Computed values

Ta₂GaC MAX phase (+2.25% [1-100] uniaxial strain, lateral dimensions fixed) was studied in r2SCAN-L, where its DOS within ~0.2 eV of E_F equals 0.407 states/eV per atom.
Within DFT (LDA), La6GeBi2 in Amm2 is found to have a DOS within ~0.2 eV of E_F of 1.072 states/eV per atom.
trigonal Ta₂VSiC₄ in P3m1 was studied in DFT-HSE06, where its DOS within ~0.2 eV of E_F equals 0.373 states/eV per atom.
Within WC, tetragonal UCoGa₅ in P4/mmm (under biaxial strain of +1% in the (001) plane) is found to have a DOS within ~0.2 eV of E_F of 0.643 states/eV per atom.
CaRhCoP2 in I-4m2 (at 8 GPa) was studied in DFT-r2SCAN, where its DOS within ~0.2 eV of E_F equals 0.435 states/eV per atom, its spin polarisation in the vicinity of the Fermi level equals 24.67 % and its largest single-site spin moment (m_max) equals 0.955 μB.
Within DFT-PBEsol, orthorhombic Ti₂Mo₅Co in Pmmm is found to have a DOS within ~0.2 eV of E_F of 0.784 states/eV per atom, a spin polarisation in the vicinity of the Fermi level of 10.60 % and a largest single-site spin moment (m_max) of 0.852 μB.
Within r2SCAN+SOC, cubic Ti₃Te in Pm-3n (+2% [001] uniaxial strain, lateral dimensions fixed) is found to have a DOS within ~0.2 eV of E_F of 1.445 states/eV per atom, a strain energy per atom of 4.677 meV atom⁻¹ and a uniaxial stress (tension positive) of 3.980 GPa.
Within HSE12s, Ta5C3P2 in R-3m is found to have a DOS within ~0.2 eV of E_F of 0.211 states/eV per atom.